Within rev-vdW-DF2, Hf1 Pt2 Se6 (#12) is found to have a formation energy of -0.6 eV per atom. Ca1 N4 Sr1 (#5) was studied in DFT (PBEsol), where its DOS within ~0.2 eV of EF equals 0.426 states/eV per atom. Hg1 Se1 Si1 (#156) (at a pressure of 3 GPa) was studied in MS-PBEl, where its calculated band gap equals 0.0 eV. Within DFT-LDA, HfPd2NiGe2 (P-4m2) (remark: doubtful: it includes the strain energy of another functional's geometry) is found to have a formation energy of -0.4 eV per atom. Within HSE06 hybrid DFT, Cd1 Cs2 Se3 Sn1 Te1 (#8) is found to have a calculated Eg^dir of 2.507 eV and a mh* (harmonic average over directions) of 0.658 m₀. Within BEEF-vdW, Ga1 La3 O9 Y2 (#156) (remark: doubtful: it includes the strain energy of another functional's geometry) is found to have a formation energy of -3.1 eV per atom. Within DFT (PBEsol), NaLi2Ba3SbBi2 (Amm2) is found to have a mean atomic volume of 33 Å^3/atom. Mg2ScNbO6 (Fm-3m) was studied in SCAN+rVV10, where its average electron effective mass equals 0.31 m₀. Within r2SCAN meta-GGA, Ca2 Nb1 O6 Sc1 (#225) is found to have an average electron effective mass of 0.61 m₀. In6 Sn1 Te10 (#166) was studied in r²SCAN+D3(BJ)-ATM, where its formation energy equals -0.4 eV per atom. Pd12 Ti1 V2 Zr1 (#139) was studied in r2SCAN meta-GGA, where its DOS within ~0.4 eV of EF equals 0.492 states/eV per atom and its maximum local spin moment equals 1.744 μ_B. Within MS1, As1 Bi2 Ga5 Sb2 (#119) is found to have a formation energy of -0.1 eV per atom.